Calculated properties

r2SCAN gives Rb$_2$NbSeI$_2$Br$_3$ (space group Fmm2) a density of 4.234 g/cm³, a mean distance to the nearest neighbour of 2.879 Å, a lattice constant a of 10.78 Å, a lattice constant b of 11.07 Å, a lattice constant c of 11.00 Å and a mean distance from the I site to its first shell of neighbours of 2.834 Å.